DFT results

## Ti3VC2P2 (P3m1), (11-20) surface, 6.2 Å film
HSE06 results
remark: doubtful: it includes the strain energy of another functional's geometry
surface energy per unit area: 2.5 J m⁻²